Simulation summary

Within RPBE + dilute-defect thermodynamics, orthorhombic scandium monosilicide (ScSi) (No. 63) (0.2 atomic percent excess scandium) (remark: the same calculation in r2SCAN missed its lab check on diffusion in compounds) is found to have an E_a,eff(V_Sc, ∥b, 300 °C), formation + migration of 6.15 eV, an apparent b-axis diffusion activation energy at 300 °C, Sc antisite–vacancy complex mechanism, formation plus migration of 3.45 eV and a Q_eff for Sc interstitial-mediated diffusion, ∥ b, 300 °C (E_f + E_m) of 5.52 eV.